First-principles data

homogeneous gas reaction in which Pt(CH2CHCH2)2 oxidatively adds SiH4 to afford PtH(CH2CHCH2)2(SiH3) by ωB97X-D3(BJ) => Hirshfeld (stockholder) charge of platinum in the product 0.34 e
non-polar orthorhombic (Pbcn) HfO2 with Sc on 6.25% of the cation sites and Mo on 3.12% of the cation sites, stress-free, one quasi-random Hf29Sc2MoO64 cell by HSE06 on r2SCAN+rVV10 geometries (remark: not checked against measurements) => total energy relative to the ferroelectric orthorhombic phase (Pca21) -15.3 meV per formula unit
F_O-doped rutile-type GeO2 (P42/mnm) at 3.12% O-site occupancy (2.2×10^21 cm^-3), periodic dopants in charge state q = 0, undoped lattice parameters from r2SCAN, w/o SOC by LAK on r2SCAN geometries (remark: not checked against measurements) => number of delocalised electrons contributed per dopant 1
bare bixbyite In2O3(111), surface In atom (bonded to 4 O, and to 2 F of the adsorbate; 1.0 Å below the adsorbate-free surface's top heavy atom) beside reacted MoF6 (split into F5MoO (with O from the slab, on In) and F (on In)), coverage 0.56 per nm² by r2SCAN+rVV10 (remark: other products may be lower) => smallest bonded In–O distance 2.11 Å, maximum In–O bond length 2.13 Å, shortest In–F_ads bond distance 2.26 Å, longest In–F bond length to the adsorbate 2.31 Å
polar orthorhombic (Pca21) ZrO2 with Si on 3.12% of the cation sites and Ti on 3.12% of the cation sites, stress-free, one quasi-random Zr30SiTiO64 cell, uniform polarization reversal with oxygen crossing the cation planes, through Pbcm by DFT (LDA) (remark: the same calculation in r2SCAN+rVV10 missed its lab check; the polar phase is strongly distorted; real films switch at far lower fields) => intrinsic Ec from the steepest slope of the path (forward) 24.8 MV/cm, intrinsic Ec from the steepest slope of the path (backward) 13.7 MV/cm
amorphous Ga2O3, reaction Ga-O + H2 → Ga-H + H-O of one molecule with one Ga-O bond, at one 1.79 Å bond picked for a low transition state, with the attacked Ga bonded to 4 O, and the leaving O to 2 Ga at an angle of 103° to the bond by r2SCAN+rVV10 (remark: a learned potential made the glass; other bonds change too; includes a lasting rearrangement of the glass) => ZPE correction to the energy of the unreacted molecule next to the bond (relative to the free gas and bare glass) 0.06 eV
2×1-reconstructed Si(001), otherwise H-terminated, reaction Si2H5* + H* → SiH2* + SiH4(g) (elimination from an adsorbed fragment; the group's SiH3 leaves with the other site's H, and its Si atom bonds to that site) at the two atoms of one dimer (Si-Si2H5 and Si-H), cell cross-section 2.36 nm² parallel to the surface by rev-vdW-DF2//r2SCAN+rVV10 (remark: not checked against measurements) => Ea,fwd, largest local-minimum-to-saddle rise 2.52 eV, reverse reaction barrier, largest minimum-to-saddle-point rise 1.45 eV
the reaction SiH2I2* → SiH2I* + I* on Ni/Si-terminated NiSi(111) precovered with 1.9 Me-amd per nm², 1.54 nm² cell, Me-amd: N,N'-dimethylacetamidinate by r2SCAN+rVV10//rev-vdW-DF2 (remark: the same calculation in rev-vdW-DF2 missed its lab check on clean surfaces' barriers; the layer rearranges into a higher form than its reference, and a lower one may exist; the saddle has no imaginary mode on a rigid slab; the search may have missed a lower arrangement of the layer; the barrier may be too low, as DFT didn't follow the whole path) => reverse activation barrier from the separately adsorbed products 1.68 eV
SiF4 adsorption on the pristine TiN(111) slab with Ti termination, intact molecule, surface coverage 1.08 nm^-2 by r2SCAN+rVV10 (remark: the slab's magnetism is unchecked; the slab's magnetism is probably much exaggerated; at best metastable, as a reacted form is lower in r2SCAN+rVV10) => minimum F-Ti distance between adsorbate F and surface Ti 2.11 Å, largest change in silicon-fluorine bond length on adsorption 0.220 Å
monoclinic HfO2 in P21/c, #14, F_{O}-Y_{Hf} pair, charge +1, spin 1/2, on the O site with 3 Hf at a mean 2.08 Å, about C1 symmetry, nucleus: O with 2 Hf at 2.13 to 2.15 Å and 1 Y at 2.40 Å, with the most spin by PBEsol on HSE06 geometries => a_iso(¹⁷O) -19.2 MHz, anisotropic ¹⁷O hyperfine coupling constant b (A∥ = a + 2b) -66.4 MHz, electric quadrupole interaction constant eQV_zz/h of O-17 -7.39 MHz, net unpaired spin inside the atomic Voronoi polyhedron 0.454 electrons
α-cristobalite SiO2(101) with 4.9 single silanols per nm², band of the Si-O stretch of O bonded to Mo and Si (mixed with the Mo-O stretch of O bonded to Mo and Si; one mode per cell) at the reacting site after the step O-MoOCl3* + H2S → O-MoOCl2(SH)* + HCl (earlier: MoOCl4 binds at O-H and loses Cl as HCl), 1.6 nm² cell by rev-vdW-DF2 (remark: not checked against measurements; the product may have lower forms) => IIR per cell (E ⊥ surface) 420 km/mol
pristine AlN(10-10), ordered monolayer of the phosphonic acid C7H9O3P (R-PO(OH)2 → RPO3H* + H*, R = benzyl, H* on a surface anion) by rev-vdW-DF2 (remark: this kind of calculation missed its lab check; at one density or more, protons moved, so the layer isn't quite the equation's product; at one density or more, the molecules pull a cation off the surface, and may etch it) => packing density with the lowest energy per molecule among 2.59, 3.24 and 4.32 2.59 molecules/nm²
Si4O5N2 on (001)-oriented Si, Si dangling bond (backed by three Si, a centre of the Pb family) with B in place of the Si near the interface, located in Si, interface 1 at a distance of 0.9 Å by HISS (remark: one site in one model; the same calculation in HSE06 missed its lab check) => thermodynamic transition level ε(0/-1) relative to the Si valence band maximum 1.00 eV
zincblende GaAs in F-43m, #216, Se_{As}-V_{As} pair, total magnetic moment 1 μB for q = +1 and 0 μB for q = 0 by DFT-HSE06 (remark: one charge is never the lowest (negative U); such values missed their lab check) => E_rel (q = 0, from the q = +1 geometry) 0.39 eV
4H-SiC in P63mc, #186, Nb_{Si} defect, 4H, site Si_k, q = -1, 2S = 2, no phonon-carrier scattering, directional avg. by PBEsol (partly with r2SCAN force constants) + T-matrix and Boltzmann transport (remark: the same calculation in r2SCAN missed its lab check on dopants that give free carriers; the defect's scattering is probably a little low; leaves out scattering by the defect's spin or reorientation; rough, as its electronic state depends on the k-points; sensitive to a small gap between the defect's levels) => defect concentration for a 10% reduction in lattice thermal conductivity at room temperature 1.2e+18 cm^-3, defect concentration for a 50% reduction in lattice thermal conductivity at room temperature 3.6e+19 cm^-3
2H-WS2 in P63/mmc, #194, N_{S}-N_{S} pair, 2H polytype, at the measured lattice, charge 0, Cs symmetry, local vibrational mode: the 3rd highest of 8, shared by the defect's N and N by DFT-r2SCAN => vibrational frequency in the harmonic approximation 609 cm-1, harmonic frequency with ¹⁵N substituted for ¹⁴N at both N atoms of the defect 590 cm-1
C in Fd-3m, #227, S_{C}-H_{i} pair, trigonal C_3v center, charge q = +1 by PBEsol at r2SCAN's lattice => d(H–S) at the defect 1.296 Å
a-InGaZnO (In:Ga:Zn = 3:1:1), O atom (bonded to 4 In; 3.89 Å from the defect) at an O vacancy (charge +2; the missing O was bonded to 4 In; nearest metals In at 2.2 Å, In at 2.4 Å, In at 2.5 Å, In at 2.8 Å and Zn at 3.3 Å) by HSE06 on r2SCAN geometries (remark: such values missed their lab check; a learned potential made the glass; includes a lasting rearrangement of the glass) => C_Q (e²qQ/h) of ¹⁷O -2.79 MHz
cristobalite-like GeSe2 in I-42d, #122, Fe_{i} defect by r2SCAN+rVV10 (remark: this charge state isn't settled) => shortest Fe–Se bond length, q = +2 2.46 Å, shortest Fe–Se bond length, q = +1 2.42 Å, shortest Fe–Se bond length, q = -1 2.33 Å, shortest Fe–Se bond length, q = -2 2.37 Å, shortest Fe–Se bond length, q = -4 2.35 Å
a CuInP2S6-type monolayer of CuInP2Se6, at +2% biaxial strain, in a form with the mobile ion in the middle plane, moved towards the other metal, on the polar form's lattice by DFT-PBEsol (remark: not checked against measurements) => E − E_polar 64.82 meV per 10-atom cell
HCO on Ru(0001) with 1.3 DMBD nm⁻² preadsorbed, 1.59 nm² cell, dmbd: 2,3-dimethylbutadiene by optB88-vdW//rev-vdW-DF2 (remark: the same calculation in rev-vdW-DF2 missed its lab check on clean surfaces; an adsorbed state may be short-lived) => ΔE_form with CH4, H2O and H2 gases as the energy reference 1.12 eV
α-GaN, Cd_{Ga}-F_{i} pair, charge -1, C1 but nearly Cs symmetry, local vibrational mode: the 8th highest of 8, in a phonon gap by DFT-r2SCAN => fraction of the mode's kinetic energy localized on the defect's F atom 0.65, fraction of the mode's kinetic energy on one N atom 2.27 Å from the defect F atom 0.07, fraction of the mode's kinetic energy on one N atom 2.42 Å from the defect F atom 0.04, squared amplitude of the normalized mass-weighted eigenvector on a Ga atom 2.05 Å from the defect F 0.03, fraction of the mode's kinetic energy on one N atom 2.33 Å from the defect F atom 0.02, angle of the mode eigenvector to the crystallographic c axis at the defect's fluorine atom 74 degrees
the second intermediate in the aqueous cleavage of the Si-As bond of SiH2(OH)-AsH2 (a cluster model of arsenic-doped silicon) by acid hydrolysis with H3O⁺, 3 further explicit waters, etchant at 1 mol/L, associative path; at this point: adduct by B3LYP-D4/C-PCM => Si–As distance to the leaving group 2.686 Å
a-InGaZnO (In:Ga:Zn = 2:1:3), O atom (bonded to 2 In, 1 Ga and 1 Zn; 2.35 Å from the defect) at interstitial H (charge -1; as a hydroxyl; nearest metals In at 2.5 Å, In at 2.5 Å, Zn at 2.9 Å, In at 2.9 Å and Zn at 3.0 Å) by LAK on r2SCAN geometries (remark: such values missed their lab check; a learned potential made the glass; metals trap two of the electrons, and in HSE06 such forms are almost never as stable as charge +1; includes a lasting rearrangement of the glass; the sign means little, as η is near 1) => C_Q (e²qQ/h) of ¹⁷O 2.43 MHz